DFT results

clean monoclinic ZrO2(-111) surface, surface Zr atom (bonded to 6 O, and to C of the adsorbate; 1.1 Å below the adsorbate-free surface's top heavy atom) beside intact adsorbed CO, coverage 0.75 per nm² by r²SCAN ΔSCF on r²SCAN+rVV10 geometries (remark: its lab check passed, but had no case like this; less sure for a transition metal in a compound) -> XPS chemical shift of Zr 3d5/2 from the substrate component 0.19 eV, ΔBE_initial(Zr 3d5/2) vs. substrate peak 0.14 eV, core-hole screening contribution to the Zr 3d5/2 BE shift relative to the substrate signal 0.05 eV